Simulation summary

With rVV10, we obtain for La3Hf2ScGa6 in #65 (remark: doubtful: it includes the strain energy of another functional's geometry) an energy of mixing from LaScGa2 and LaHfGa2 in the P4/mmm structure of -0.391 meV/atom.